First-principles data

According to HSE06, NaBi3O4I2 (space group Cm) has a net magnetization of 0.00 μ_B/atom.
At the r2SCAN+rVV10 level, SiTe (space group Cmc21) shows a cell volume per atom of 28.7 Å^3/atom.
According to HSE06+D3, orthorhombic mercury(II) bromide iodide (space group Cmc2_1, no. 36) has a cell volume per atom of 34.7 Å^3/atom.
According to HSE06+D3, SiAsH (space group Cmc21) has a formation enthalpy of -0.04 eV per atom.